Calculated properties

Task: estimate the GGA-PBEsol result for a single Au adatom at a square-microfacet (A-type) step on the Pd(111) surface (remark: the same calculation in r2SCAN+rVV10 missed its lab check on barriers).
Answer: hopping barrier on the upper terrace 0.127 eV, hopping barrier along the step's foot 0.441 eV, barrier for descending the step by a hop, from its upper edge 0.406 eV, Ehrlich-Schwoebel barrier by a hop (descent saddle less terrace saddle) 0.215 eV, barrier for descending the step by exchange, from its upper edge 0.523 eV and Ehrlich-Schwoebel barrier by exchange (descent saddle less terrace saddle) 0.332 eV